Calculated properties

| crystal | space group | case | theory | ΔH_f [eV/atom] | experimental value |
|---|---|---|---|---|---|
| Li₆Cu₅AuAs₂OCl₂ | #123 | no spin | r2SCAN meta-GGA | -1.0 | - |
| Zn₃WO₅ | #190 | - | r2SCAN meta-GGA | -1.6 | - |
| MnNi₄Be₂Ga | #129 | - | r2SCAN meta-GGA | -0.4 | - |
| CuMnOSe | #164 | - | r²SCAN+rVV10 | -1.0 | - |
| TlCrTe₂ | #164 | - | r2SCAN meta-GGA | -0.5 | - |
| Cu₉Mg₈Fe₃Sb₄O₂₇ | #150 | - | r²SCAN+U | -1.9 | - |
| Y₂MgPdO₅ | #131 | - | r2SCAN meta-GGA | -2.8 | - |
| PtTiO4 | P21/c | no spin | r2SCAN meta-GGA | -2.0 | - |
| YInHfTe5 | P3 | - | r²SCAN+rVV10 | -1.0 | - |
| Bi₂Mo₂O₇ | #227 | - | r²SCAN+rVV10 | -1.7 | - |
| Sn₂O | #129 | - | r²SCAN+rVV10 | -0.8 | - |
| Ag₃CuTeS | #212 | - | HSE06+D3 | -0.1 | - |
| neodymium disulfide | #62 | - | r2SCAN meta-GGA | -2.0 | NdS2 (phase not stated): formation enthalpy -138.8 kcal/mol (298 K) |
| Nb₂HgZn₂Al₂Si₂ | #63 | - | r2SCAN meta-GGA | -0.3 | - |
| CuMg₄O₅ | #12 | - | r²SCAN+U | -2.6 | - |
| W₃C₂ | #38 | - | r2SCAN meta-GGA | -0.1 | - |
| aluminium fluoride | #84 | - | r2SCAN meta-GGA | -3.6 | AlF3 (hexagonal, R-3c): formation enthalpy -1504.1 kJ/mol (298 K) |
| zinc pyrovanadate | #2 | - | r2SCAN meta-GGA | -2.2 | - |
| ZrMnNi2Ga2 | P-3m1 | - | r2SCAN meta-GGA | -0.5 | - |
| Mn5SiO12 | Cmmm | - | r²SCAN+U | -2.0 | - |
| GaGe₂Sb | #51 | - | r²SCAN+rVV10 | 0.0 | - |
| BaPbAc₂Ni₂Ru₂O₁₂ | #148 | - | r2SCAN meta-GGA | -2.1 | - |
| Bi2RuO5(O2) | P-1 | - | r²SCAN+rVV10 | -1.0 | - |
| Sr₂SbF | #59 | - | r2SCAN meta-GGA | -2.3 | - |
| BaZrNbSe5 | P-1 | - | r²SCAN+rVV10 | -1.5 | - |
| Hf₅Au₆In₇ | #156 | - | r2SCAN meta-GGA | -0.5 | - |
| BaCo2NbN3 | P21/c | - | r2SCAN meta-GGA | -0.7 | - |
| Cr₂NiIn | #216 | - | r2SCAN meta-GGA | 0.1 | - |
| LaAuRuO4 | Pbcm | - | r2SCAN meta-GGA | -1.7 | - |
| Ga2WN4 | R-3 | - | r2SCAN meta-GGA | -0.5 | - |
| MnGaB | #65 | - | r2SCAN meta-GGA | -0.2 | - |
| Tl₂Sn₂TaO₅ | #13 | - | r2SCAN meta-GGA | -1.8 | - |